crystal  space group  case  functional  remark  result  lab value
YLuSc2O6  R3  neutral Lu vacancy, 40-atom cell, from the pure elements  HSE06  -  formation energy 13.98 eV  -
SrCu3O4  Pm-3n  Sb substituting for Cu, 1 in 12  HISS  -  density of states within about 0.4 eV of the Fermi level 0.237 states/eV per atom  -
BeS  #164  -  rev-vdW-DF2  -  volume 15.7 Å³ per atom  -
Y2AsSb  -  (11-20) film, about 8 Å thick (on the ordered crystal's own axes), with La for the outermost Y  PBEsol  -  mean distance to the nearest neighbour 2.889 Å; height between the outermost atoms 6.502 Å; distance from a replaced site to the nearest atom of the rest of the film 2.844 Å  -
Co3Lu  #12  substitutional Ir on the Co site (site 2 of 3), site fraction 1/27  PBEsol  -  substitution energy -0.31 eV  -
Ga4AlN3As2  #1  -  r²SCAN  doubtful  hole mass (harmonic mean over directions) 0.323 m_e  -
CoMoSi  #216  -  PBEsol  -  volume 13.8 Å³ per atom  -
SnHgAg2S2Te2  #42  -  HSE06  -  computed band gap 0.30 eV  -
Cs3PtH5  P4/mbm  Li substituting for Pt, 1 in 4  PBEsol  -  computed widest gap near the Fermi level 1.748 eV; computed gap between filled and empty levels 0.016 eV  -
hexagonal BaTiO3  P63/mmc  -  HSE06  -  computed widest gap near the Fermi level 3.317 eV; computed gap between filled and empty levels 3.317 eV  BaTiO3 (P4mm): band gap 3.2 eV (undoped)
InY4S3  #139  -  r²SCAN+D3(BJ)  -  density of states within about 0.4 eV of the Fermi level 0.265 states/eV per atom  -
Ag3Pd4  -  (101) slab, film thickness ~8 Å, {771}-oriented with respect to the parent cubic axes, Zn in place of the outermost Ag  HSE06  -  work function 4.49 eV  -
Ge5C3  I-42m  -  BEEF-vdW  -  hole mass (harmonic mean over directions) 0.183 m_e; shear modulus (Hill average) 100.9 GPa; Young's modulus (Hill average) 235.4 GPa; elastic constant C11 220.1 GPa; elastic constant C12 64.95 GPa; elastic constant C13 68.69 GPa  -
ZrSe5  #63  -  vdW-DF2  -  shear modulus (Hill average) 8.71 GPa; Young's modulus (Hill average) 23.26 GPa; Poisson's ratio (Hill average) 0.335  -
VRuFePt  Pmmm  neutral Fe-on-Ru antisite, 32-atom cell  r²SCAN  doubtful  density of states within about 0.4 eV of the Fermi level 0.705 states/eV per atom; spin polarisation near the Fermi level -51.45 %; net spin moment of the cell 20.63 μB; largest spin moment on one atom 3.114 μB  -
Mo3NbTa4  #47  neutral missing Ta atom (next to 6 Mo, 2 Nb and 6 Ta), 32-site supercell  PBEsol  -  density of states within about 0.4 eV of the Fermi level 0.935 states/eV per atom  -
Al4CoSc2Ge2  #139  -  PBEsol  without LO-TO splitting  highest zone-center phonon frequency 398 cm⁻¹  -
Ni2PtFe4Mn  #8  -  r²SCAN  -  net magnetic moment 2.12 μB per atom  -
CsBeCl3  C2/m  (110) surface, 7.0 Å film  HSE06  -  ionization potential 7.35 eV  -
Pd3CuZn  Cmcm  (001) surface, 6.1 Å film  r²SCAN  -  mean distance to the nearest neighbour 2.552 Å; distance between the film's outermost nuclei 4.086 Å; shortest distance between two atoms 2.513 Å  -
CdZn2S3  Imm2  -  r²SCAN  -  volume 21.3 Å³ per atom  -
In6AuNiPt4La6  #189  -  PBEsol  -  bulk modulus 92 GPa  -
ordered ZrSi0.5Ge0.5O4  #119  -  BLYP  -  formation energy -2.95 eV per atom  -
Ag2Pd6B  #225  (1 1 1) surface plane, thickness t = 9.3 Å  HSE12s  -  work function 4.72 eV  -